First-principles data

Q: What does r2SCAN+U give for Sr12CoMo11O48 (C2)?
A: The magnetic moment is 0.0 μB per atom.